{"compound": "ZrPt5Zn4", "space_group": "No. 123", "system": "neutral zinc vacancy (site 1 of 2), 40-atom cell, from the pure elements", "method": "DFT (r2SCAN)", "energy of formation [eV]": 1.61}
{"compound": "LiLa2SbO6", "space_group": "P21/c", "system": "neutral La vacancy, 40-atom cell, from the pure elements", "method": "WC", "remark": "doubtful: it includes the strain energy of another functional's geometry", "energy of formation [eV]": 13.67}
{"compound": "Ni6Zn2Ge", "space_group": "No. 189", "system": "neutral nickel vacancy (13-fold site), 27-atom cell, from the pure elements", "method": "SOGGA", "remark": "doubtful: it includes the strain energy of another functional's geometry", "energy of formation [eV]": 1.51}
{"compound": "Yb3Cu4Si4", "space_group": "No. 12", "system": "neutral antisite ytterbium on the copper sublattice, 33-atom cell, from the pure elements", "method": "hybrid DFT (HSE06)", "remark": "doubtful: it includes the strain energy of another functional's geometry", "energy of formation [eV]": 1.69}
{"compound": "ordered ZnS0.5Se0.5", "space_group": "No. 26", "system": "neutral selenium vacancy (site 2 of 2), 32-atom cell, from the pure elements", "method": "DFT-PBEsol", "energy of formation [eV]": 3.20}
{"compound": "Mg2IrCu3", "space_group": "No. 166", "system": "neutral antisite magnesium on the iridium sublattice, 24-atom cell, from the pure elements", "method": "PET-OMat-S (machine-learned potential)", "energy of formation [eV]": 1.14}
{"compound": "orthorhombic Cd2SnO4", "system": "neutral tin self-interstitial, 28-atom cell, from the pure elements", "method": "MACE-MPA-0 (machine-learned potential)", "energy of formation [eV]": 4.02}
{"compound": "ordered Hf2.5Zr0.5C2N", "space_group": "No. 156", "system": "neutral antisite carbon on the nitrogen sublattice (site 1 of 2), 48-atom cell, from the pure elements", "method": "SCAN+rVV10", "remark": "doubtful: it includes the strain energy of another functional's geometry", "energy of formation [eV]": 1.91}